According to r2SCAN, an In atom (bonded to 5 O; 2.99 Å from the defect) at interstitial H (charge +1; as a hydroxyl; nearest metals Ga at 2.2 Å, Ga at 2.4 Å, Zn at 2.5 Å, In at 3.0 Å and In at 3.0 Å) in a-InGaZnO (In:Ga:Zn = 3:2:1) (remark: not checked against measurements; a learned potential made the glass; without the cell's charged background, about 0.2 eV higher per unit of positive charge; with the core hole its sign may differ) has an initial-state In 1s binding-energy shift (relative to its element's mean in the defect-free film) of 0.77 eV and an initial-state In 1s binding-energy shift (relative to the same atom without the defect) of 0.36 eV.

According to r2SCAN, an In atom (bonded to 5 O; 3.46 Å from the defect) at an O vacancy with one H 2.5 Å away (charge -1; as H on metal; the missing O was bonded to 2 In and 1 Ga; the metals nearest to the vacant site are In at 1.4 Å, Ga at 1.6 Å, In at 2.2 Å, In at 3.2 Å and In at 3.5 Å) in a-InGaZnO (In:Ga:Zn = 10:1:1) (remark: not checked against measurements; a learned potential made the glass; metals trap two of the electrons, and in HSE06 such forms are almost never as stable as charge +1; without the cell's charged background, about 0.2 eV higher per unit of positive charge; with the core hole its sign may differ) has an initial-state In 1s binding-energy shift (relative to its element's mean in the defect-free film) of 0.11 eV and an initial-state In 1s binding-energy shift (relative to the same atom without the defect) of 0.05 eV.